1. InTe (space group P-6m2), two-dimensional (2D) nanosheet, 2L: optB86b-vdW ionization potential 5.2 eV
2. MgSiO3 (space group R3c), (11-20) surface, 4.9 Å film: GGA-PBEsol ionization potential 6.4 eV
3. LaBiOSe2 (space group P4/nmm), (100) surface, 8.2 Å film: HSE06@PBE ionization potential 5.6 eV
4. CdS (10-10) (space group P63mc), 7.3 Å thick layer: WC ionization potential 6.0 eV [observed: CdS (phase not stated): ionisation energy = 7.26 eV (photothreshold)]
5. CuInTe2 (space group I-42d), (110) surface, 4.4 Å film: GGA-PBEsol ionization potential 4.8 eV
6. TiGe2O6 (001) (space group C2), 17.3 Å thick layer: LDA ionization potential 8.6 eV
7. CuPt-ordered GaAlAs2 (space group R3m), (11-20) surface, 6.1 Å film: PBE+D3(BJ) ionization potential 5.2 eV
8. Sn2PtS3Se3 (space group Cm), two-dimensional (2D) nanosheet, 2L: r2SCAN+rVV10 (remark: doubtful) ionization potential 6.1 eV